Task: estimate the r2SCAN+rVV10 shifted to the HSE06 gap result for rhombohedral KYPo2 [R-3m, #166].
Answer: refractive index at long wavelengths 2.67, electronic permittivity 7.13, refractive index at 589 nm 3.16, birefringence at long wavelengths 0.205, birefringence at 589 nm 0.488 and onset of direct absorption at 1 per μm 2.48 eV

Task: estimate the HSE06 result for Cs3Sr2USe6 [C2/m].
Answer: calculated least direct gap 2.37 eV